Compound & Symmetry & Functional & Remark & Formation energy referenced to the P-4m2 phases of Nb5MoSn2 and Nb5WSn2 [meV atom⁻¹] \\
\hline
Sn4WMoNb10 & I-42m & BEEF-vdW & doubtful: it includes the strain energy of another functional's geometry & -0.192 \\